DFT results

crystal & space group & theory & total magnetic moment per atom [Bohr magnetons per atom] \\
\hline
MgAu2Sn2 & P-4m2, no. 115 & r²SCAN & 0.00 \\
Ba3Si2O4Te3 & R3m, no. 160 & r²SCAN & 0.00 \\